With r²SCAN, we obtain for Y<sub>2</sub>Rh<sub>2</sub>In<sub>3</sub> in C2/m, no. 12 an imaginary dielectric function ε<sub>2</sub> (interband only) at 3 eV of 13 and an imaginary dielectric function ε<sub>2</sub> (interband only) at 5 eV of 8.1.
With r2SCAN+rVV10, we obtain for La2AsS in R-3m a free-carrier plasma frequency of 4.16 eV, a root-mean-square Fermi velocity of 7.12 ×10⁵ m/s, a ρ<sub>0</sub> × λ of 20.8 ×10⁻¹⁶ Ω m², a ħω_p,min of 3.95 eV, an ω<sub>p</sub>,max of 4.56 eV and a ρ × λ (best axis) of 17.6 ×10⁻¹⁶ Ω m².
Calculations on Ta4MnGe in P4/mcc with r²SCAN yield a Ta 5d projected DOS at the Fermi level (states/eV per Ta atom) of 0.68, a Mn 3d projected DOS at the Fermi level (states/eV per Mn atom) of 0.65, a Ge 4s projected DOS at the Fermi level (states/eV per Ge atom) of 0.013 and a Ge 4p projected DOS at the Fermi level (states/eV per Ge atom) of 0.11.
Calculations on La3WO6Cl3 in P63/m with r2SCAN shifted to the HSE06 gap yield a n<sub>⊥c</sub> (λ = 589 nm) of 2.11 and an index of refraction along c at a wavelength of 589 nm of 2.20.
With r²SCAN, we obtain for ordered Ta<sub>2.5</sub>Nb<sub>0.5</sub>Rh in P-4m2, no. 115 a formation energy from the elements of -0.36 eV atom⁻¹.
Calculations on LaY<sub>2</sub>ScSe<sub>6</sub> in R3, no. 146 with r2SCAN+rVV10 yield a m<sub>e</sub>* of 1.70 m₀.
With r2SCAN+rVV10, we obtain for BaZnInBi<sub>2</sub> in C2/m, no. 12 a reflectivity at 450 nm of 57 %, a reflectivity at 550 nm of 51 %, a reflectivity at 633 nm of 52 % and a reflectivity at 650 nm of 52 %.
With r²SCAN, we obtain for Ba<sub>2</sub>Zn(BO<sub>3</sub>)<sub>2</sub> in C2/m, no. 12 an energy separation between the two highest valence bands of 0.10 eV.